Computed values

At the r²SCAN level, PbSr₂Si₃O₉ (space group P1̄) shows a per-atom electron population of the occupied Pb(6s) states of 1.8, a centre of gravity of the occupied Pb 6s states with respect to the top of the valence band of -4.81 eV, a per-atom electron population of the occupied Pb(6p) states of 0.9, a centre of gravity of the occupied Pb 6p states with respect to the top of the valence band of -2.33 eV, a per-atom electron population of the occupied Si(3p) states of 0.9 and a centre of gravity of the occupied Si 3p states with respect to the top of the valence band of -4.04 eV.
According to r²SCAN, Ga₅ZnBa₂ (space group Cmcm) has a per-atom electron population of the occupied Ba(5p) states of 5.9, a normalized first moment of the occupied Ba 5p projected density of states about EF of -13.68 eV, a per-atom electron population of the occupied Zn(3d) states of 10, a normalized first moment of the occupied Zn 3d projected density of states about EF of -7.39 eV, a per-atom electron population of the occupied Ga(4s) states of 1.2 and a normalized first moment of the occupied Ga 4s projected density of states about EF of -6.10 eV.
According to r²SCAN, CsC₂N₅ (space group C2/c) has a per-atom electron population of the occupied Cs(5p) states of 6.0, a centre of gravity of the occupied Cs 5p states with respect to the top of the valence band of -5.56 eV, a per-atom electron population of the occupied C(2p) states of 2.5, a centre of gravity of the occupied C 2p states with respect to the top of the valence band of -4.91 eV, a per-atom electron population of the occupied N(2p) states of 3.4 and a centre of gravity of the occupied N 2p states with respect to the top of the valence band of -2.61 eV.
According to r²SCAN, NiPt₂Ge (space group Fmmm) has a per-atom electron population of the occupied Pt(5d) states of 9.0, a normalized first moment of the occupied Pt 5d projected density of states about EF of -3.79 eV, a per-atom electron population of the occupied Ni(3d) states of 8.9, a normalized first moment of the occupied Ni 3d projected density of states about EF of -1.66 eV, a per-atom electron population of the occupied Ge(4s) states of 1.5 and a normalized first moment of the occupied Ge 4s projected density of states about EF of -9.77 eV.
At the r²SCAN level, AlZnCoHf (space group F4̄3m) shows a per-atom electron population of the occupied Al(3p) states of 2.8 and a normalized first moment of the occupied Al 3p projected density of states about EF of -3.68 eV.
At the r²SCAN level, Ru₁₉Pr₅P₁₂ (space group P6̄2m) shows a per-atom electron population of the occupied Pr(5d) states of 2.3, a normalized first moment of the occupied Pr 5d projected density of states about EF of -2.78 eV, a per-atom electron population of the occupied Ru(4d) states of 7.4, a normalized first moment of the occupied Ru 4d projected density of states about EF of -2.54 eV, a per-atom electron population of the occupied P(3p) states of 3.3 and a normalized first moment of the occupied P 3p projected density of states about EF of -4.92 eV.
At the r2SCAN+U level, TiNiFrOF₅ (space group Imma) shows a per-atom electron population of the occupied Ni(3d) states of 8.1, a centre of gravity of the occupied Ni 3d states with respect to the top of the valence band of -1.71 eV, a per-atom electron population of the occupied Ti(3d) states of 1.8, a centre of gravity of the occupied Ti 3d states with respect to the top of the valence band of -3.24 eV, a per-atom electron population of the occupied O(2p) states of 4.9 and a centre of gravity of the occupied O 2p states with respect to the top of the valence band of -1.06 eV.
According to r²SCAN, GaRh₄La₂As₃ (space group P4̄m2) has a per-atom electron population of the occupied As(4p) states of 3.4 and a normalized first moment of the occupied As 4p projected density of states about EF of -4.28 eV.
According to r²SCAN, In₂Pt₃Sr (space group P6/mmm) has a per-atom electron population of the occupied Pt(5d) states of 9.1, a normalized first moment of the occupied Pt 5d projected density of states about EF of -3.16 eV, a per-atom electron population of the occupied In(5s) states of 1.2, a normalized first moment of the occupied In 5s projected density of states about EF of -6.40 eV, a per-atom electron population of the occupied In(5p) states of 2.3 and a normalized first moment of the occupied In 5p projected density of states about EF of -3.60 eV.
According to r2SCAN+rVV10, C₁₆H₁₆O₂S (space group P1̄) has a per-atom electron population of the occupied C(2p) states of 2.8, a centre of gravity of the occupied C 2p states with respect to the top of the valence band of -4.78 eV, a per-atom electron population of the occupied H(1s) states of 0.6, a centre of gravity of the occupied H 1s states with respect to the top of the valence band of -5.31 eV, a per-atom electron population of the occupied O(2p) states of 4.6 and a centre of gravity of the occupied O 2p states with respect to the top of the valence band of -4.69 eV.
At the r²SCAN level, AlCrTiC (space group P6₃mc) shows a per-atom electron population of the occupied Ti(3d) states of 2.9, a normalized first moment of the occupied Ti 3d projected density of states about EF of -2.57 eV, a per-atom electron population of the occupied Cr(3d) states of 5.1, a normalized first moment of the occupied Cr 3d projected density of states about EF of -2.52 eV, a per-atom electron population of the occupied Al(3p) states of 2.3 and a normalized first moment of the occupied Al 3p projected density of states about EF of -3.19 eV.
At the r²SCAN level, Mn2ZnAl (space group P4/mmm) shows a per-atom electron population of the occupied Mn(3d) states of 5.8, a normalized first moment of the occupied Mn 3d projected density of states about EF of -2.83 eV, a per-atom electron population of the occupied Zn(3d) states of 9.9, a normalized first moment of the occupied Zn 3d projected density of states about EF of -7.64 eV, a per-atom electron population of the occupied Al(3p) states of 3.0 and a normalized first moment of the occupied Al 3p projected density of states about EF of -3.52 eV.
According to r²SCAN, AuRh₂V₂ (space group P4/mbm) has a per-atom electron population of the occupied V(3d) states of 3.8, a normalized first moment of the occupied V 3d projected density of states about EF of -2.09 eV, a per-atom electron population of the occupied Rh(4d) states of 8.3, a normalized first moment of the occupied Rh 4d projected density of states about EF of -3.29 eV, a per-atom electron population of the occupied Au(5d) states of 9.6 and a normalized first moment of the occupied Au 5d projected density of states about EF of -4.71 eV.
At the r2SCAN+rVV10 level, Bi₅SrO₉ (space group P1) shows a per-atom electron population of the occupied Bi(6s) states of 1.6, a normalized first moment of the occupied Bi 6s projected density of states about EF of -9.33 eV, a per-atom electron population of the occupied Bi(6p) states of 1.4, a normalized first moment of the occupied Bi 6p projected density of states about EF of -4.65 eV, a per-atom electron population of the occupied O(2p) states of 5.0 and a normalized first moment of the occupied O 2p projected density of states about EF of -3.43 eV.
At the r²SCAN level, Pt₁₂Ni₆Fe (space group R3̄) shows a per-atom electron population of the occupied Fe(3d) states of 6.4, a normalized first moment of the occupied Fe 3d projected density of states about EF of -3.79 eV, a per-atom electron population of the occupied Ni(3d) states of 8.7, a normalized first moment of the occupied Ni 3d projected density of states about EF of -2.12 eV, a per-atom electron population of the occupied Pt(5d) states of 9.0 and a normalized first moment of the occupied Pt 5d projected density of states about EF of -3.61 eV.
At the r²SCAN level, In₅Zn₂La₅ (space group C2/m) shows a per-atom electron population of the occupied La(5d) states of 2.2, a normalized first moment of the occupied La 5d projected density of states about EF of -1.65 eV, a per-atom electron population of the occupied La(4f) states of 0.1, a normalized first moment of the occupied La 4f projected density of states about EF of -1.01 eV, a per-atom electron population of the occupied Zn(3d) states of 9.9 and a normalized first moment of the occupied Zn 3d projected density of states about EF of -7.43 eV.
At the r²SCAN level, BiSn₂In₉ (space group P4/mmm) shows a per-atom electron population of the occupied Sn(5p) states of 2.3, a normalized first moment of the occupied Sn 5p projected density of states about EF of -3.01 eV, a per-atom electron population of the occupied Bi(6s) states of 1.8, a normalized first moment of the occupied Bi 6s projected density of states about EF of -10.61 eV, a per-atom electron population of the occupied Bi(6p) states of 3.0 and a normalized first moment of the occupied Bi 6p projected density of states about EF of -2.81 eV.
At the r²SCAN level, Ir₂PbO₆ (space group P3̄1m) shows a per-atom electron population of the occupied O(2p) states of 4.8 and a normalized first moment of the occupied O 2p projected density of states about EF of -4.48 eV.
According to r²SCAN, Cu₄PdPa (space group F4̄3m) has a per-atom electron population of the occupied Cu(3d) states of 9.7 and a normalized first moment of the occupied Cu 3d projected density of states about EF of -3.42 eV.
According to r2SCAN+rVV10, SnGaAgSe₄ (space group I4̄) has a per-atom electron population of the occupied Ag(4d) states of 9.8, a centre of gravity of the occupied Ag 4d states with respect to the top of the valence band of -2.96 eV, a per-atom electron population of the occupied Ga(4s) states of 1.0, a centre of gravity of the occupied Ga 4s states with respect to the top of the valence band of -7.27 eV, a per-atom electron population of the occupied Ga(4p) states of 1.8 and a per-atom electron population of the occupied Sn(5s) states of 1.3.
According to r2SCAN+rVV10, SnPu₃K₃S₈ (space group R3̄m) has a per-atom electron population of the occupied K(3p) states of 6.0, a normalized first moment of the occupied K 3p projected density of states about EF of -14.20 eV, a per-atom electron population of the occupied Pu(6d) states of 2.0, a per-atom electron population of the occupied Pu(5f) states of 5.1, a normalized first moment of the occupied Pu 5f projected density of states about EF of -1.09 eV and a per-atom electron population of the occupied Sn(5s) states of 1.3.
According to r²SCAN, Au₄PdLa (space group F4̄3m) has a per-atom electron population of the occupied La(5d) states of 2.2, a normalized first moment of the occupied La 5d projected density of states about EF of -3.29 eV, a per-atom electron population of the occupied La(4f) states of 0.2, a normalized first moment of the occupied La 4f projected density of states about EF of -2.88 eV, a per-atom electron population of the occupied Pd(4d) states of 9.5 and a normalized first moment of the occupied Pd 4d projected density of states about EF of -1.92 eV.
According to r2SCAN+rVV10, HfTl₂I₄Br₂ (space group C2/m) has a per-atom electron population of the occupied Tl(6s) states of 2.0, a centre of gravity of the occupied Tl 6s states with respect to the top of the valence band of -4.08 eV, a per-atom electron population of the occupied Tl(6p) states of 0.8, a per-atom electron population of the occupied Hf(5d) states of 2.6, a per-atom electron population of the occupied I(5p) states of 5.2 and a centre of gravity of the occupied I 5p states with respect to the top of the valence band of -1.47 eV.
According to r²SCAN, YbGeF₇ (space group P2₁) has a per-atom electron population of the occupied Yb(5d) states of 0.9, a centre of gravity of the occupied Yb 5d states with respect to the top of the valence band of -3.66 eV, a per-atom electron population of the occupied Yb(4f) states of 13, a centre of gravity of the occupied Yb 4f states with respect to the top of the valence band of -1.07 eV, a per-atom electron population of the occupied Ge(4s) states of 0.5 and a centre of gravity of the occupied Ge 4s states with respect to the top of the valence band of -8.15 eV.
According to r²SCAN, In₂HfSc₅ (space group Pbam) has a per-atom electron population of the occupied In(5p) states of 2.8 and a normalized first moment of the occupied In 5p projected density of states about EF of -2.12 eV.
At the r²SCAN level, Ni₄RbAs₃ (space group P4/mmm) shows a per-atom electron population of the occupied As(4p) states of 3.9 and a normalized first moment of the occupied As 4p projected density of states about EF of -3.94 eV.
At the r²SCAN level, PbAgHo (space group P6₃mc) shows a per-atom electron population of the occupied Pb(6p) states of 3.3 and a normalized first moment of the occupied Pb 6p projected density of states about EF of -2.66 eV.
According to r²SCAN, Pd₆NiTa₂ (space group Fmmm) has a per-atom electron population of the occupied Ta(5d) states of 3.7, a normalized first moment of the occupied Ta 5d projected density of states about EF of -3.62 eV, a per-atom electron population of the occupied Ni(3d) states of 8.8, a normalized first moment of the occupied Ni 3d projected density of states about EF of -2.16 eV, a per-atom electron population of the occupied Pd(4d) states of 9.2 and a normalized first moment of the occupied Pd 4d projected density of states about EF of -3.64 eV.
At the r2SCAN+rVV10 level, Yb₂SrSbBr₃ (space group P4/mmm) shows a per-atom electron population of the occupied Sb(5p) states of 4.3, a centre of gravity of the occupied Sb 5p states with respect to the top of the valence band of -2.61 eV, a per-atom electron population of the occupied Br(4p) states of 5.5 and a centre of gravity of the occupied Br 4p states with respect to the top of the valence band of -5.45 eV.
According to r2SCAN+rVV10, C₁₃H₆F₅N (space group P1̄) has a per-atom electron population of the occupied F(2p) states of 5.2 and a centre of gravity of the occupied F 2p states with respect to the top of the valence band of -6.57 eV.
At the r²SCAN level, Sc6Pd5Ge (space group Immm) shows a per-atom electron population of the occupied Ge(4p) states of 3.4 and a normalized first moment of the occupied Ge 4p projected density of states about EF of -2.85 eV.
At the r2SCAN+rVV10 level, AuLaBaS₃ (space group Pnma) shows a per-atom electron population of the occupied Ba(5p) states of 6.0, a centre of gravity of the occupied Ba 5p states with respect to the top of the valence band of -12.49 eV, a per-atom electron population of the occupied La(5d) states of 1.9, a per-atom electron population of the occupied La(4f) states of 0.2, a centre of gravity of the occupied La 4f states with respect to the top of the valence band of -1.36 eV and a per-atom electron population of the occupied Au(5d) states of 9.7.